When the C15 Fe2Hf(3 1 1) surface in Fd-3m is calculated with r2SCAN, the r2SCAN-calculated oxygen adsorption energy ΔE_O is -3.26 eV, the r2SCAN-calculated nitrogen adsorption energy ΔE_N is -2.74 eV and the r²SCAN adsorption energy difference ΔE_N* − ΔE_O* is 0.514 eV. When the (110) surface of Co9Ge4B2 in I-42m is calculated with r2SCAN, the r2SCAN-calculated oxygen adsorption energy ΔE_O is -0.24 eV. We ran r2SCAN on the Fe3Mo2Si(11-20) surface in P63/mmc (slab: large) and found that its r2SCAN-calculated oxygen adsorption energy ΔE_O is -1.965 eV. When the Pt2Ni3Fe3(1 1 2) surface in Pmmm is calculated with r2SCAN, the r2SCAN-calculated oxygen adsorption energy ΔE_O is -0.746 eV.